Crystal & Symmetry & Method & Thermodynamic critical field H$_c$ at 0 K [mT] \\
\hline
As2 Te4 Zr5 & R-3m, #166 & derived from Eliashberg theory (on r2SCAN's linear response, with PBEsol's spin-orbit correction) & 1 \\
Li2 Ni1 Sn2 & I4$_1$/amd, #141 & derived from Eliashberg theory (on r2SCAN's linear response, with PBEsol's spin-orbit correction) & 0 \\
Hg2 In9 Sr3 & Immm, #71 & derived from Eliashberg theory (on r2SCAN's linear response, with PBEsol's spin-orbit correction) & 5 \\
Sb1 Se4 Te1 & P2/m, #10 & derived from Eliashberg theory (on r2SCAN's linear response, with PBEsol's spin-orbit correction) & 56 \\
1T-RhTe2 & P-3m1 & derived from Eliashberg theory (on r2SCAN's linear response, with PBEsol's spin-orbit correction) & 29 \\
Li3BaSn2 & C2/m & derived from Eliashberg theory (on r2SCAN's linear response, with PBEsol's spin-orbit correction) & 0 \\
O1 Sc3 Sn1 & P4/mbm, #127 & derived from Eliashberg theory (on r2SCAN's linear response, with PBEsol's spin-orbit correction) & 0 \\
Ac3 Ge1 Se2 & Immm, #71 & derived from Eliashberg theory (on r2SCAN's linear response, with PBEsol's spin-orbit correction) & 0 \\